DFT results

Ag₄Zn₃ (P6/mmm), point defect Au_{Ag} (14-fold site), 6.25% Au doping; r²SCAN+SOC (remark: doubtful: the cells may differ in a second way, such as a distortion that only some of them made, so their differences needn't come from the stated change); mean density of states in a window of roughly ±0.4 eV centred on EF 0.297 states/eV per atom
Sr₅Zn₆ (Cmmm), point defect V_{Zn}× (site 2 of 3), supercell of 33 atoms; r²SCAN; mean density of states in a window of roughly ±0.4 eV centred on EF 0.809 states/eV per atom
Hf₃GeCN (P3̄m1); optPBE-vdW; mean density of states in a window of roughly ±0.4 eV centred on EF 0.318 states/eV per atom
Pd3Te8 (R-3), neutral Te-on-Pd antisite, 33-atom cell; r²SCAN; mean density of states in a window of roughly ±0.4 eV centred on EF 0.507 states/eV per atom
Mo₂CuAl₉ (P312), point defect V_{Al}× (site 3 of 4), supercell of 36 atoms; HSE; mean density of states in a window of roughly ±0.4 eV centred on EF 0.422 states/eV per atom
Sr2Rh4Sn3Bi (P-4m2), neutral Rh vacancy (site 1 of 3), 30-atom cell; r²SCAN; mean density of states in a window of roughly ±0.4 eV centred on EF 0.528 states/eV per atom
SrAg₄ (I4/mmm), point defect V_{Ag}× (5-fold site), supercell of 25 atoms; WC; mean density of states in a window of roughly ±0.4 eV centred on EF 0.348 states/eV per atom
CaLa₂Cu₄Si₄ (Immm); HSEsol; mean density of states in a window of roughly ±0.4 eV centred on EF 0.328 states/eV per atom
NbMoWSSe₅ (Cm); rev-vdW-DF2; mean density of states in a window of roughly ±0.4 eV centred on EF 0.397 states/eV per atom; mixing enthalpy with respect to Cm NbMo₂SSe₅ and Cm NbW₂SSe₅ -1.296 meV/atom
WCr₂ (Fd3̄m), point defect V_{W}×, supercell of 24 atoms; AM05; mean density of states in a window of roughly ±0.4 eV centred on EF 1.077 states/eV per atom
RhAl₅ (I4/mcm), point defect Ag_{Rh}, 12.5% Ag doping; r²SCAN+SOC; mean density of states in a window of roughly ±0.4 eV centred on EF 0.289 states/eV per atom
MnV₅B₈ (C2); r²SCAN; mean density of states in a window of roughly ±0.4 eV centred on EF 0.361 states/eV per atom; electron spin polarization in an energy window around EF 2.09 %; largest local magnetic moment (spin contribution) 2.404 μ_B; mixing enthalpy with respect to Immm Mn₃B₄ and Immm V₃B₄ 5.463 meV/atom
AgAl6 (R-3m), Li substituting for Ag, 1 in 4; r²SCAN+SOC; mean density of states in a window of roughly ±0.4 eV centred on EF 0.319 states/eV per atom
Pd8SbSe2 (C2/m); r²SCAN; mean density of states in a window of roughly ±0.4 eV centred on EF 0.504 states/eV per atom
FeN₂ (iron pernitride) (Pnnm), point defect P_{N}, 1/16 substitution; rMS-RPBEl; mean density of states in a window of roughly ±0.4 eV centred on EF 0.532 states/eV per atom; electron spin polarization in an energy window around EF -2.45 %; total spin moment per cell 0.124 μ_B; largest local magnetic moment (spin contribution) 0.036 μ_B
CoPtZn2 (P4/mmm), Al substituting for Zn, 1 in 16; r²SCAN+rVV10; mean density of states in a window of roughly ±0.4 eV centred on EF 0.289 states/eV per atom; electron spin polarization in an energy window around EF -10.71 %; total spin moment per cell 11.69 μ_B; largest local magnetic moment (spin contribution) 1.670 μ_B
Rh3AlPt23 (Imm2); optPBE-vdW; mean density of states in a window of roughly ±0.4 eV centred on EF 1.384 states/eV per atom
Sr3Cu2AgZn3 (P-62c); HSE; mean density of states in a window of roughly ±0.4 eV centred on EF 0.498 states/eV per atom
Sc2Pt3Al (R-3m), neutral Al-on-Pt antisite, 24-atom cell; HSE03; mean density of states in a window of roughly ±0.4 eV centred on EF 0.408 states/eV per atom
Ba₂AgO₃ (Immm); HSE; mean density of states in a window of roughly ±0.4 eV centred on EF 0.086 states/eV per atom; modulus of rigidity (Hill average) 39.26 GPa; polycrystalline Young's modulus (Hill) 101.9 GPa; Hill-averaged Poisson ratio 0.298
purple plague (gold dialuminide) (Fm3̄m), point defect Hf_{Au}, 25% Hf doping; HSE (remark: doubtful: the k-mesh, or the interpolation on it, may be too coarse); mean density of states in a window of roughly ±0.4 eV centred on EF 0.338 states/eV per atom
Pd6S (P-31c), Ni substituting for Pd, 1 in 36; r²SCAN; mean density of states in a window of roughly ±0.4 eV centred on EF 0.612 states/eV per atom
ScCo4Al8 (I4/mmm), neutral Co vacancy, 26-atom cell; HSE; mean density of states in a window of roughly ±0.4 eV centred on EF 0.349 states/eV per atom
Zr₂CoGe₂ (C2/m), point defect Hf_{Zr} (15-fold site), 25% Hf doping; HISS; mean density of states in a window of roughly ±0.4 eV centred on EF 0.381 states/eV per atom